Simulation summary

monoclinic ordered Ti0.25Hf0.75O2 (space group C2/m) by DFT-PBE => V/N 12 Å³/atom
rhombohedral Si3C (space group R3m) by DFT-PBEsol (remark: doubtful: the k-mesh, or the interpolation on it, may be too coarse) => V/N 14 Å³/atom
orthorhombic ordered Mg0.625Cd0.375S (space group P222), +1% uniaxial deformation along [100] by PET-OMAD-S (machine-learned potential) => V/N 23 Å³/atom
tetragonal Na2MgZnAs2 (space group P-4m2), biaxial ε_∥ = +2%, (001) plane by DFT (LDA) => V/N 21 Å³/atom